Calculated properties

- monoclinic Dy3Sc2S7 [No. 12]: r2SCAN interband part of Im ε(ω) at a photon energy of 0.5 eV 4.0, interband part of Im ε(ω) at a photon energy of 0.75 eV 3.6, interband part of Im ε(ω) at a photon energy of 1 eV 4.2, interband part of Im ε(ω) at a photon energy of 1.25 eV 4.2, interband part of Im ε(ω) at a photon energy of 1.5 eV 3.0, interband part of Im ε(ω) at a photon energy of 2 eV 0.54